Compound; System; Functional; Remark; Result
bare Ge(100), with buckled dimers (p(2×2)); O atom (bonded to H and C) of intact adsorbed acetic acid, coverage 0.78 per nm²; r²SCAN ΔSCF on r²SCAN+rVV10 geometries; less sure, as electrons probably drifted into a level that the hole pulls down; O 1s XPS peak position on a binding-energy scale zeroed at the adsorbate-free surface's vacuum level and calibrated with one measured line 538.90 eV
fcc Cu Σ3(111)[1-10] symmetric tilt GB (coherent twin) with Mo solute; Cu-site substitution, solute areal density 3.01 nm⁻²; PBEsol + Landauer transport; "the same calculation in r2SCAN missed its lab check on pure metals' clean boundaries; the solute hardly binds there; the solute's site lies off the boundary plane; may not be converged"; "solute contribution to the specific grain boundary resistance 0.896 fΩ m²; specific resistance (resistance × area) 0.922 fΩ m²; 1 − T̄ (T̄ = mean electron transmission probability) 50.7 %; area-normalized Landauer conductance 0.5497 ×10¹⁵ S/m²"